Calculated properties

r2SCAN+rVV10 and r2SCAN run on trigonal BaCu2GeSe4 (P3121, no. 152) finished: strongest infrared line = 262 cm-1, strongest infrared line's intensity = 117 km/mol, total infrared intensity = 1007 km/mol, highest polar longitudinal frequency = 283 cm-1
r2SCAN+U+rVV10 and HSE06 run on FeTa2F12 (P-1) finished: strongest infrared line = 555 cm-1, strongest infrared line's intensity = 939 km/mol, total infrared intensity = 4212 km/mol, highest polar longitudinal frequency = 741 cm-1
r2SCAN run on kotoite-type cadmium orthoborate finished: strongest infrared line = 1230 cm-1, strongest infrared line's intensity = 2771 km/mol, total infrared intensity = 7761 km/mol, highest polar longitudinal frequency = 1353 cm-1
r2SCAN+rVV10 and r2SCAN run on orthorhombic Rb2PtTe2 (Immm, no. 71) finished: strongest infrared line = 181 cm-1, strongest infrared line's intensity = 52.7 km/mol, total infrared intensity = 198 km/mol, highest polar longitudinal frequency = 185 cm-1